Computed values

Within HSE06-D3(BJ)//r2SCAN+rVV10 with a CCSD(T) cluster correction, the reaction NH2* → NH* + H* (decomposition of an adsorbed fragment; the group's H moves to a surface C atom that is two bonds from its site) at two neighbouring top atoms (C-NH2 and bare C) on otherwise H-covered diamond(111) surface (simulation box cross-sectional area: 0.88 nm2) (remark: r2SCAN+rVV10 missed its lab check on barriers) is found to have an activation barrier of 1.50 eV and a reverse barrier of 1.52 eV. Within HSE06-D3(BJ)//r2SCAN+rVV10, the reaction CH3(g) + H* → CH4(g) (abstraction by a radical) at a surface Ge atom on Ge(001)-(2×1)-H surface (slab model with a 2.56 nm² lateral cell) (remark: r2SCAN+rVV10 missed its lab check on barriers) is found to have an activation barrier (from the adsorbed state) of 0.06 eV, a transition-state energy (relative to the separated reactants) of -0.12 eV, a reverse barrier (from the adsorbed products) of 1.66 eV and an overall barrier (largest rise from any state to a later one, desorption included) of 0.17 eV. Within rev-vdW-DF2//r2SCAN+rVV10, the etch step ClF3(g) → ClF2 (near the surface, with no covalent bond to it) + F (on 1 Se), where the ClF2 is held as an anion (ClF3 breaking its Cl-F bond) on monolayer MoSe2 (simulation box with 1.51 nm² in-plane area) (remark: not checked against measurements) is found to have an activation barrier (from the adsorbed state) of 0.13 eV, a transition-state energy (relative to the separated reactants) of -0.37 eV and a reverse barrier of 0.67 eV. Within HSE06-D3(BJ)//r2SCAN+rVV10, the etch step (*O)3Si(OSi(CH3)3) + H2O(g) → (*O)3Si(OH) + Si(CH3)3(OH)(g) (H2O replacing OSi(CH3)3) on trimethylsilylated amorphous SiO2 (2.1 OSi(CH3)3 nm⁻², 2.1 OH nm⁻²) (surface Si with pre-reaction bonds to O of 1.59, 1.61, 1.65 and 1.65 Å, of which the 1.59 Å one breaks, lateral cell area 1.45 nm²) (remark: r2SCAN+rVV10 missed its lab check on barriers; one patch of a glass that a learned potential made; one site of one small amorphous model) is found to have an activation barrier (from the adsorbed state) of 1.27 eV, a transition-state energy (relative to the separated reactants) of 0.96 eV, a reverse barrier (from the adsorbed products) of 1.16 eV and an overall barrier (largest rise from any state to a later one, desorption included) of 1.27 eV. Within r2SCAN+rVV10, the reaction Ga(CH3)2* + H* → GaCH3* + CH4(g) (elimination from an adsorbed fragment; the group's CH3 leaves with the other site's H) at two bonded surface atoms (Al-H and N-Ga(CH3)2) on otherwise unpassivated AlN(10-10) surface (slab model with a 1.23 nm² lateral cell) (remark: not checked against measurements; the forward barrier counts from a state in which a bond has already changed; the surface rearranged as it relaxed) is found to have an activation barrier (from an intermediate) of 1.61 eV and a reverse barrier (from the adsorbed products) of 0.88 eV. Within HSE06-D3(BJ)//r2SCAN+rVV10, the reaction O-H* + SiH(NMe2)3 → O-SiH(NMe2)2* + HNMe2 (first ligand exchange) on chlorinated α-Al2O3(0001) with 5.1 terminal Cl/nm² and 5.1 bridging OH/nm² (slab model with a 1.37 nm² lateral cell) (remark: r2SCAN+rVV10 missed its lab check on barriers) is found to have an activation barrier (from an intermediate) of 2.88 eV, a transition-state energy (relative to the separated reactants) of 0.84 eV and a reverse barrier (from an intermediate) of 2.34 eV. Within r2SCAN+rVV10, the reaction CoCp(CO)2 → Co(C5H5)(CO)* + CO* (dissociative adsorption) on pristine TiN(100) surface (slab model with a 1.16 nm² lateral cell) (remark: this method missed its lab check on barriers; its electronic state is in doubt) is found to have an activation barrier (from the adsorbed state) of 0.34 eV and an overall barrier (largest rise from any state to a later one) of 0.34 eV. The reaction Si-O + NH3 → Si-NH2 + H-O of one molecule with one Si-O bond in non-crystalline Hf2Si2O5N2 (for the bond with the lowest-energy transition state found) was studied in r2SCAN+rVV10 (remark: barely checked against measurements; a learned potential made the glass; probably about 0.2 eV too low, to judge by coupled cluster on molecules; the search is unsure in glasses with a metal; includes the molecule's move from another atom, where it may react more easily), where its activation barrier (from the molecule's lowest state beside the bond) equals 1.91 eV. The etch step (*Si)SiF3 + Br(g) → *Si• + SiBrF3(g) (Br• breaking the last Si-Si back bond; once the site has reacted with 2 F2) on Si(110) whose top-layer Si atoms each carry one F (periodic surface cell, 1.25 nm² in area) was studied in HSE06-D3(BJ)//r2SCAN+rVV10 with a CCSD(T) cluster correction (remark: this method missed its lab check on barriers; a lower path may exist; semilocal DFT tends to lower or remove radicals' barriers), where its activation barrier (from the adsorbed state) equals 0.81 eV and its overall barrier (largest rise from any state to a later one, desorption included) equals 0.81 eV. Within r2SCAN+rVV10, the reaction O-H* + O-TiCl3* → (O)2TiCl2* + HCl (later ligand exchange; following O-H* + TiCl4 → O-TiCl3* + HCl; the grafted Ti is bonded to two O and one OH of the surface) on hydroxylated monoclinic HfO2(001), with 7.6 bridging OH per nm² (1.06 nm² cell) (remark: this method missed its lab check on barriers; no saddle was found) is found to have an activation barrier of 2.18 eV. The etch step *OH + *OH → *O + H2O(g) (H2O forming from OH and a neighbouring OH; once the site has reacted with 2 HF) on bare RuO2(110) (1.18 nm² cell) was studied in RPBE//r2SCAN+rVV10 (remark: not checked against measurements; its electronic state is in doubt; r2SCAN+rVV10's magnetism here may be an artefact; the initial surface may have a lower form), where its activation barrier equals 1.82 eV. Within r2SCAN+rVV10, the reaction Si-O + H2 → Si-H + H-O of one molecule with one Si-O bond in non-crystalline ZrSiO4 (reaction at Si in 4-fold O coordination, cleaving a representative 1.65 Å bond to O that is linked to 1 Si and 2 Zr at 98° and 139° to the cleaved bond) (remark: barely checked against measurements; a learned potential made the glass; probably about 0.2 eV too low, to judge by coupled cluster on molecules; the search is unsure in glasses with a metal; includes the molecule's move from another atom, where it may react more easily; the attacked bond doesn't fully break) is found to have an activation barrier (from the molecule's lowest state beside the bond) of 2.38 eV. Within RPBE//r2SCAN+rVV10, the reaction SiH4(g) → SiH3* + H* (dissociative adsorption) at the two atoms of one dimer (bare Si and bare Si) on otherwise H-covered 3C-SiC(001)-2×1 (1.52 nm² cell) (remark: r2SCAN+rVV10 missed its lab check on barriers) is found to have an activation barrier (from the adsorbed state) of 0.20 eV, a transition-state energy (relative to the separated reactants) of 0.27 eV, a reverse barrier of 2.54 eV and an overall barrier (largest rise from any state to a later one) of 0.27 eV. The reaction InMe3 → InMe2* + Me* (dissociative adsorption) on pristine Co(0001) surface (slab model with a 0.84 nm² lateral cell) was studied in r2SCAN+rVV10 (remark: this method missed its lab check on barriers; no saddle was found), where its activation barrier (from the start of the path) equals 0.00 eV. Within r2SCAN on r2SCAN+rVV10 geometries, the reaction Si-C + CH3OH → Si-OCH3 + H-C of one molecule with one Si-C bond in H-containing amorphous SiBCN (8 at.% H, simulated as Si28B24N54C8H10) (representative scissile bond of 1.9 Å, attacked Si center bearing 3 N and 1 C, departing C bearing 2 B and 2 Si, angled 99°, 107° and 119° from that bond) (remark: barely checked against measurements; the glass is a bond-switching model; other bonds change too; this glass's gap and easiest reactions may be those of defects; probably about 0.2 eV too low, to judge by coupled cluster on molecules; the highest of 2 saddles; includes the molecule's move from another atom, where it may react more easily) is found to have an activation barrier (from the molecule's lowest state beside the bond) of 7.21 eV. Within r2SCAN+rVV10, the reaction O-H* + Ti(OiPr)4 → O-Ti(OiPr)3* + iPrOH (first ligand exchange) on monoclinic ZrO2(-111) hydroxylated to 4.5 bridging OH/nm² (simulation box cross-sectional area: 1.33 nm2) (remark: this method missed its lab check on barriers) is found to have an activation barrier (from the adsorbed state) of 0.83 eV, a transition-state energy (relative to the separated reactants) of -2.62 eV, a reverse barrier (from the adsorbed products) of 0.08 eV and an overall barrier (largest rise from any state to a later one, desorption included) of 0.83 eV.